r²SCAN predicts that NaTlSe$_{2}$ (R$\bar{3}$m) has a harmonic average of the effective mass of holes over crystal directions of 1.175 mₑ. HSE06+D3(BJ) predicts that ZnIn2Se4 (R3m) (on the lattice of ZnIn2S4) has a calculated direct gap E$_{g}$,dir of 1.291 eV. In experiments on unstrained ZnIn2Se4 (phase not stated), the smallest direct gap is 2.0 eV. GGA-PBEsol predicts that Y$_{2}$SSe$_{2}$ (C2/m) has a polycrystalline transverse sound velocity of 2.587 km s⁻¹ and an elastic-constant Debye temperature T$_{D}$ of 285.5 K. r²SCAN predicts that PdAgN$_{2}$ (R$\bar{3}$m) has a D(E) averaged from about 0.2 eV below to about 0.2 eV above E$_{F}$ of 0.881 states/eV per atom, a mean carrier speed at the Fermi energy of 2.498 10⁵ m/s, a Drude plasma energy ħω_p averaged over directions of 3.759 eV, an ab-plane unscreened plasma frequency of 3.824 eV, a ħω_p,c of 3.623 eV and a ρ × λ (directional average) of 9.759 10⁻¹⁶ Ω m². MACE-MPA-0 (machine-learned potential) gives Ir$_{2}$Ni (P$\bar{3}$m1) (-2% strain applied along the [11$\bar{2}$0] axis) an average volume per atom of 13.4 A^3/atom. DFT-LDA gives PdV (Pm$\bar{3}$m) a D(E) averaged from about 0.2 eV below to about 0.2 eV above E$_{F}$ of 1.780 states/eV per atom and a maximum spin magnetic moment on a single atom of 1.302 μB. HSE predicts that CoIn (Pm-3m) (remark: doubtful; without LO-TO splitting) has a highest optical phonon frequency at Γ of 157 1/cm. GGA-PBEsol gives MoPt (P4/mmm) an elastic tensor component C$_{13}$ of 208.6 GPa, an elastic tensor component C$_{33}$ of 496.8 GPa, an elastic tensor component C$_{44}$ of 205.2 GPa, a Poisson's ratio (Voigt–Reuss–Hill average) of 0.278, a longitudinal sound speed in the polycrystalline material of 5.639 km s⁻¹ and a polycrystalline transverse sound velocity of 3.128 km s⁻¹. GFN1-xTB (tight binding) predicts that GeSn$_{9}$ (R3m) has an elastic tensor component C$_{44}$ of 16.50 GPa, a Poisson's ratio (Voigt–Reuss–Hill average) of 0.363, an empirically estimated Vickers hardness of 2.684 GPa, a longitudinal sound speed in the polycrystalline material of 3.804 km s⁻¹, a polycrystalline transverse sound velocity of 1.763 km s⁻¹ and an elastic-constant Debye temperature T$_{D}$ of 184.1 K. rVV10 gives ReNCl$_{4}$ (I4) (remark: without LO-TO splitting) a highest optical phonon frequency at Γ of 984 1/cm. GGA-PBEsol gives FePd$_{7}$ (Fm$\bar{3}$m) a lowest zone-center optical phonon frequency (negative if imaginary) of 72.22 1/cm. GGA-PBEsol gives Ta4ZrVN6 (P-6) a D(E) averaged from about 0.4 eV below to about 0.4 eV above E$_{F}$ of 0.166 states/eV per atom, a Hill-averaged shear modulus G$_{H}$ of 181.1 GPa, a Young's modulus (Voigt–Reuss–Hill average) of 452.4 GPa, an elastic tensor component C$_{11}$ of 521.3 GPa, an elastic tensor component C$_{12}$ of 215.9 GPa and an elastic tensor component C$_{13}$ of 145.3 GPa. GGA-PBEsol predicts that Ni4Zn3Al (I4/mmm) (at 7.5 GPa) has a D(E) averaged from about 0.2 eV below to about 0.2 eV above E$_{F}$ of 0.339 states/eV per atom. HSE predicts that Zr$_{2}$TiCu (P4/mmm) ((100) biaxial strain, ε$_{∥}$ = +3%, ε$_{⊥}$ = 0) (remark: without LO-TO splitting) has a highest optical phonon frequency at Γ of 219 1/cm. PET-OMat-S (machine-learned potential) predicts that MgGeS$_{2}$ (R$\bar{3}$m) has an elastic tensor component C$_{44}$ of 49.13 GPa, a Poisson's ratio (Voigt–Reuss–Hill average) of 0.234, a longitudinal sound speed in the polycrystalline material of 5.968 km s⁻¹, a polycrystalline transverse sound velocity of 3.517 km s⁻¹ and an elastic-constant Debye temperature T$_{D}$ of 432.9 K. r²SCAN predicts that LiAgF$_{2}$ (P6$_{3}$/mmc) has an average volume per atom of 10.9 A^3/atom. GGA-PBEsol predicts that Mg$_{4}$P$_{6}$Sb$_{12}$S (I$\bar{4}$3m) has a lowest zone-center optical phonon frequency (negative if imaginary) of -56.87 1/cm. HSE06+D3(BJ) predicts that TaNbPt$_{2}$S$_{6}$Se$_{2}$ (Cm) has a D(E) averaged from about 0.4 eV below to about 0.4 eV above E$_{F}$ of 0.229 states/eV per atom. GGA-PBEsol predicts that Be2Zn4S2Te3Se (C2) has a bulk modulus B$_{0}$ of 64 GPa. HSE predicts that C54 TiGe$_{2}$ (Fddd) ((100)-plane biaxial strain: -2%) has a lowest zone-center optical phonon frequency (negative if imaginary) of 93.95 1/cm. BLYP gives RbNaZnO$_{2}$ (I4mm) (remark: doubtful) a harmonic average of the effective mass of holes over crystal directions of 2.638 mₑ. r²SCAN gives SrBiAsO$_{6}$ (P312) ((0001)-plane biaxial strain: +1.2%) (remark: without LO-TO splitting) a highest optical phonon frequency at Γ of 655 1/cm. GGA-PBEsol gives Al$_{5}$P$_{4}$As (I$\bar{4}$m2) a calculated band gap E$_{g}$ of 1.36 eV. GGA-PBEsol gives Zn4SSeTe2 (P-42m) an average electron effective mass of 0.10 mₑ. MVS gives Ru4PtNi (Cmmm) (on the lattice of Fe4PtNi) a D(E) averaged from about 0.2 eV below to about 0.2 eV above E$_{F}$ of 0.871 states/eV per atom. GGA-PBEsol gives YRu2Ga3 (P6/mmm) a calculated band gap E$_{g}$ of 0.00 eV. rSCAN gives CoAuBi$_{3}$ (P2$_{1}$/m) ((001)-plane biaxial strain: +2%) a calculated band gap E$_{g}$ of 0.00 eV. TM gives CaSn2Te3 (P-3m1) an average volume per atom of 31.7 A^3/atom. MACE-MPA-0 (machine-learned potential) gives TiMnRhPb (F$\bar{4}$3m) a lowest zone-center optical phonon frequency (negative if imaginary) of 144.1 1/cm. GGA-PBEsol predicts that CdHgS$_{2}$ (Pmc2$_{1}$) has an E$_{form}$ of -0.42 eV per atom. TM predicts that ZrNb3C2N2 (Pmmm) has a D(E) averaged from about 0.2 eV below to about 0.2 eV above E$_{F}$ of 0.386 states/eV per atom. r²SCAN gives KNa$_{2}$PO$_{3}$S (Cm) ((001) biaxial strain, ε$_{∥}$ = -1.5%, ε$_{⊥}$ = 0) a nearest-neighbor distance averaged over all atoms of 1.940 Å, a d$_{min}$(O–first shell) of 1.533 Å and a d$_{max}$ from O to its first coordination shell of 1.535 Å.